Q: What does r2SCAN give for an O vacancy with Mg in place of Hf beside it near the interface of amorphous HfO2 on amorphous SiO2 (0.3 Å into the amorphous HfO2 from interface 1) (remark: one site in one model; a metastable level in HSE06; the glass itself may hold the carrier; the same calculation in HSE06 missed its lab check)?
A: The trap energy E_T − E_V for the 0/-1 transition, with respect to the a-HfO2 valence band is 4.39 eV.

Q: What does HSE06 give for aluminum on the hafnium site near the interface of a-HfO2 on a-Al2O3 (5.5 Å into the amorphous HfO2 from interface 2, at a site bonded to 6 O) (remark: one site in one model; a metastable level; involves a charge at which the stack's own anions bond to each other; this method missed its lab check)?
A: The trap energy E_T − E_V for the +1/0 transition, with respect to the a-HfO2 valence band is 1.40 eV, the E_c − E(+1/0), amorphous HfO2 is 4.15 eV, the trap energy E_T − E_V for the +1/0 transition, with respect to the a-Al2O3 valence band is 1.14 eV and the E_c − E(+1/0), amorphous Al2O3 is 4.30 eV.